amorphous Al₂O₃ film surface with an areal OH density of 7.2/nm², reaction O-H* + AlMe3 → O-AlMe2* + CH4 (AlMe3 = trimethylaluminium) at a full inhibitor layer of aniline (bound by aniline + OH* → C6H6N* + H2O; 4.5 per nm²), 1.11 nm² supercell, gas pressure 10 Pa by transition-state theory on r2SCAN+rVV10 (remark: not checked against measurements; one patch of a glass that a learned potential made; the slab has a lower form; with estimated vibrations) => Arrhenius activation energy at 250 °C, relative to the adsorbed state 1.03 eV, log10 of the prefactor of the reaction from the adsorbed state in s⁻¹ at 250 °C 13.1, log10 of the rate constant from the adsorbed state in s⁻¹ at 250 °C 3.2, log10 of the reverse rate constant in s⁻¹ at 250 °C -1.8, log10 of the reactive sticking coefficient at 250 °C -13.5
amorphous Ta₂O₅ film surface with an areal OH density of 4.7/nm², reaction O-H* + hexyne → O-(hexyne·H)* (hexyne = 3-hexyne), 1.27 nm² supercell, gas pressure 10 Pa by transition-state theory on optB88-vdW//r2SCAN+rVV10 (remark: r2SCAN+rVV10 missed its lab check on sticking probabilities; a lower path may exist; one patch of a glass that a learned potential made; the saddle may be that of another motion; the slab has a lower form) => Arrhenius activation energy at 250 °C, relative to the adsorbed state 1.35 eV, log10 of the rate constant from the adsorbed state in s⁻¹ at 250 °C -1.6, log10 of the reverse rate constant in s⁻¹ at 250 °C -6.4, log10 of the reactive sticking coefficient at 250 °C -9.2
amorphous TiO₂ film surface with an areal OH density of 4.1/nm², reaction C6H11O* + H2O → C6H12O + OH* at a full inhibitor layer of 3-hexyne (bound by hexyne + H* → C6H11*; 2.7 per nm²), 1.46 nm² supercell, gas pressure 10 Pa by transition-state theory on optB88-vdW//r2SCAN+rVV10 (remark: r2SCAN+rVV10 missed its lab check on layers' densities and losses; one patch of a glass that a learned potential made) => Arrhenius activation energy at 250 °C, relative to the adsorbed state 0.83 eV, log10 of the rate constant from the adsorbed state in s⁻¹ at 250 °C 4.2, log10 of the reverse rate constant in s⁻¹ at 250 °C 10.6, −k_B d ln k_des/d(1/T) of the gaseous product at 250 °C 0.73 eV, log10 of the rate coefficient for desorption of the gaseous product in s⁻¹ at 250 °C 10.8, log10 of the reactive sticking coefficient at 250 °C -5.7
amorphous Si₃N₄ with 4.3×10¹⁴ cm⁻² NH₂ and 4.3×10¹⁴ cm⁻² NH, reaction N-H* + MoOF4 → N-MoOF3* + HF at a full inhibitor layer of acetylacetone (enol) (bound by Hacac + NH2* → C5H7O2* + NH3; 3.4 per nm²), less one molecule per cell,, 1.16 nm² supercell, gas pressure 10 Pa by transition-state theory on HSE06-D3(BJ)//r2SCAN+rVV10 (remark: not checked against measurements; its edge-sharing tetrahedra may be unusually reactive; one patch of a glass that a learned potential made; the slab has a lower form; with estimated vibrations) => Arrhenius activation energy at 400 °C, relative to the adsorbed state 1.82 eV, log10 of the rate constant from the adsorbed state in s⁻¹ at 400 °C -0.4, log10 of the reactive sticking coefficient at 400 °C -9.6
methylated a-SiO₂ representing SiOCH, with surface densities of 2.8 nm⁻² for Si-CH₃ and 1.4 nm⁻² for OH, reaction O-H* + Ru(EtCp)(NC4H4) → O-Ru(EtCp)* + pyrrole (Ru(EtCp)(NC4H4) = (ethylcyclopentadienyl)(pyrrolyl)ruthenium) at a full inhibitor layer of (dimethylamino)trimethylsilane (bound by SiMe3(NMe2) + H* → SiC3H9* + C2H7N; 0.7 per nm²), 1.45 nm² supercell, gas pressure 10 Pa by transition-state theory on HSE06-D3(BJ)//r2SCAN+rVV10 (remark: not checked against measurements; from a constrained structure, not a true saddle; one patch of a glass that a learned potential made; the slab may have a lower form; the true top may be higher; with estimated vibrations) => Arrhenius activation energy at 250 °C, relative to the adsorbed state 1.15 eV, log10 of the rate constant from the adsorbed state in s⁻¹ at 250 °C 0.8, log10 of the reactive sticking coefficient at 250 °C -14.9
bare W(110), reaction Ru(tmm)(CO)3 → C7H5O3Ru* + H* (by C-H scission; Ru(tmm)(CO)3 = tricarbonyl(trimethylenemethane)ruthenium), 1.13 nm² cell, gas at 10 Pa by transition-state theory on optB88-vdW//r2SCAN+rVV10 (remark: r2SCAN+rVV10 missed its lab check on sticking probabilities; the adsorbed molecule has a nearly broken bond) => Arrhenius activation energy at 250 °C, relative to the adsorbed state 0.27 eV, log10 of the rate constant from the adsorbed state in s⁻¹ at 250 °C 10.9
clean Ru(0001), reaction Hf(NMe2)4 → C8H23HfN4* + H* (by C-H scission; Hf(NMe2)4 = tetrakis(dimethylamido)hafnium) at a full inhibitor layer of CF3COOH (bound by CF3COOH → C2O2F3* + ½ H2; 6.3 per nm²), less one molecule per cell,, 1.57 nm² supercell, gas pressure 10 Pa by transition-state theory on optB88-vdW//r2SCAN+rVV10 (remark: not checked against measurements; the adsorbed precursor is ionized, so this holds only at about one per cell; with estimated vibrations) => Arrhenius activation energy at 250 °C, relative to the adsorbed state 1.04 eV, log10 of the rate constant from the adsorbed state in s⁻¹ at 250 °C -1.4
chlorinated monoclinic HfO₂(1̄11) surface with 2.3 terminal and 6.9 bridging Cl atoms per nm², reaction Cl* + BuSH → SBu* + HCl (BuSH = butanethiol), 1.31 nm² supercell, gas pressure 10 Pa by transition-state theory on rev-vdW-DF2//r2SCAN+rVV10 (remark: this method missed its lab check on sticking probabilities; includes the strain of a crowded layer) => Arrhenius activation energy at 250 °C, relative to the adsorbed state 1.62 eV, log10 of the rate constant from the adsorbed state in s⁻¹ at 250 °C -4.5, log10 of the reverse rate constant in s⁻¹ at 250 °C 1.0, log10 of the reactive sticking coefficient at 250 °C -17.9
pristine TiN(100), reaction [C4H9S]* + Zr(NMe2)4 → NMe2* + [C4H9S]Zr(NMe2)3 (Zr(NMe2)4 = tetrakis(dimethylamido)zirconium) at a full inhibitor layer of butanethiol (bound by BuSH → C4H9S* + ½ H2; 5.6 per nm²), less one molecule per cell,, 1.78 nm² supercell, gas pressure 10 Pa by transition-state theory on optB88-vdW//r2SCAN+rVV10 (remark: not checked against measurements; a higher saddle may lie on the way; from a constrained structure, not a true saddle; its electronic state is in doubt; the reference layer relaxed to a lower form; with estimated vibrations) => Arrhenius activation energy at 250 °C, relative to the adsorbed state 3.29 eV, log10 of the rate constant from the adsorbed state in s⁻¹ at 250 °C -24.2